Calculated properties

Mn(CO)4(NO) in the solid state, molecular crystal, space group C2/c, 2 formula units per primitive cell by r2SCAN+rVV10//rev-vdW-DF2 (remark: the same calculation in rev-vdW-DF2 missed its lab check on differences between like compounds; the crystal's bond lengths may be wrong, to judge by measurements) => static sublimation energy (no vibrations) 66.3 kJ/mol, sublimation enthalpy at 298 K 61.5 kJ/mol
the sublimation 1/2 Al2Br6(s) → AlBr3(g), molecular crystal, space group P21/c, 2 formula units per primitive cell by rev-vdW-DF2 (remark: this method missed its lab check on differences between like compounds; this functional's sublimation energies depend on the pseudopotentials) => static sublimation energy (no vibrations) 105.3 kJ/mol, sublimation enthalpy at 298 K 100.5 kJ/mol
sublimation 1/2 Cu2(C10H21N2O)2(s) → CuC10H21N2O(g) (C10H21N2O has SMILES CC(C)N=C([N-]C(C)C)OC(C)C), molecular crystal, space group P21/c, 4 formula units per primitive cell, an ordered model of a disordered crystal by PBE0-D4//rev-vdW-DF2 (remark: the same calculation in rev-vdW-DF2 missed its lab check on differences between like compounds) => static sublimation energy (no vibrations) 286.6 kJ/mol, sublimation enthalpy at 298 K (estimated as the static energy minus 2RT) 281.6 kJ/mol
solid Cu(C7H11N2)(C6H12) (C7H11N2 has SMILES CC([NH-])=CC1=NCCC1, C6H12 has SMILES C=CC(C)(C)C), molecular crystal, space group P212121, 4 formula units per primitive cell by r2SCAN-D4//rev-vdW-DF2 (remark: the same calculation in rev-vdW-DF2 missed its lab check on differences between like compounds) => static sublimation energy (no vibrations) 105.4 kJ/mol, sublimation enthalpy at 298 K (estimated as the static energy minus 2RT) 100.5 kJ/mol, D4 dispersion part of the static sublimation energy 68.7 kJ/mol